Calculated properties

tetragonal YIr₂Sn [I4/mmm] by optB88-vdW -> DOS near EF (about ±0.2 eV) 0.254 states/eV per atom, Fermi-surface average of vF 8.125 10⁵ m/s
orthorhombic RuIn₂ [Fddd], under 3 GPa pressure by MS2 -> DOS near EF (about ±0.2 eV) 0.127 states/eV per atom
Ca2PdZn3 [R-3m] by r²SCAN+SOC -> theoretical E_gap 0.00 eV
tetragonal ZrTe (zirconium monotelluride) [P4/nmm], biaxial ε∥ = -2.4%, (001) plane by rVV10 (remark: without LO-TO splitting) -> ω_max(Γ) 199 cm^-1